- anorpiment (arsenic trisulfide) (space group P-1, no. 2), negative charge carriers (e⁻): HSE06 with spin–orbit coupling absolute Seebeck coefficient S(T = 300 K) at doping level N = 1e+19 cm⁻³ -368 μV K⁻¹, absolute Seebeck coefficient S(T = 300 K) at doping level N = 1e+20 cm⁻³ -184 μV K⁻¹, absolute Seebeck coefficient S(T = 300 K) at doping level N = 1e+21 cm⁻³ -37 μV K⁻¹
- thallium bismuth telluride (space group R-3m, no. 166), mobile holes (h⁺): r²SCAN with spin–orbit coupling (remark: The undoped crystal's own electrons and holes change the coefficient by 10 μV/K or more up to 10¹⁹ per cm³ at 300 K, up to 10¹⁹ at 600 K and up to 10²⁰ at 900 K, and the second set's often at heavier doping and lower temperature too. Those values, of which some even have their sign reversed, hang on the gap, and on giving electrons and holes the same relaxation time. r2SCAN usually makes a gap too narrow. HSE06 gives these bands a gap of 0.05 eV) absolute Seebeck coefficient S(T = 300 K) at doping level N = 1e+18 cm⁻³ 95 μV K⁻¹, absolute Seebeck coefficient S(T = 300 K) at doping level N = 1e+19 cm⁻³ 173 μV K⁻¹, absolute Seebeck coefficient S(T = 300 K) at doping level N = 1e+20 cm⁻³ 80 μV K⁻¹, absolute Seebeck coefficient S(T = 300 K) at doping level N = 1e+21 cm⁻³ 42 μV K⁻¹
- ordered Sn0.875Ge0.125O2 (space group Immm, no. 71), negative charge carriers (e⁻): HSE06 with spin–orbit coupling absolute Seebeck coefficient S(T = 300 K) at doping level N = 1e+18 cm⁻³ -306 μV K⁻¹, absolute Seebeck coefficient S(T = 300 K) at doping level N = 1e+19 cm⁻³ -131 μV K⁻¹, absolute Seebeck coefficient S(T = 300 K) at doping level N = 1e+20 cm⁻³ -34 μV K⁻¹
- CaAl2O7B2 (space group R-3c, no. 167), mobile holes (h⁺): HSE06 with spin–orbit coupling (remark: The holes are so heavy that they may hop rather than move in bands, which the calculation assumes) absolute Seebeck coefficient S(T = 300 K) at doping level N = 1e+18 cm⁻³ 788 μV K⁻¹, absolute Seebeck coefficient S(T = 300 K) at doping level N = 1e+19 cm⁻³ 590 μV K⁻¹, absolute Seebeck coefficient S(T = 300 K) at doping level N = 1e+20 cm⁻³ 392 μV K⁻¹, absolute Seebeck coefficient S(T = 300 K) at doping level N = 1e+21 cm⁻³ 200 μV K⁻¹